compound & system & method & remark & change in slab spin moment due to the molecular overlayer (ferromagnetic state) [μB per molecule] \\
\hline
bare (111)-oriented nickel surface & ordered monolayer of the thiol C6H6S (R-SH → RS* + ½ H2, R = phenyl), surface density 3.21 molecules per nm², 1 in each cell & optB88-vdW on rev-vdW-DF2 geometries & not checked against measurements; uncertain by about 0.2 μB; a ring has leant over, and binds through its carbons & -1.1 \\
bare Co(0001) & ordered monolayer of the carboxylic acid C12H25NO2 (R-COOH → RCOO* + ½ H2, R = 11-aminoundecyl), 4.76 molecules per nm², 1 per cell & BEEF-vdW on rev-vdW-DF2 geometries & not checked against measurements; uncertain by about 0.2 μB & 0.0 \\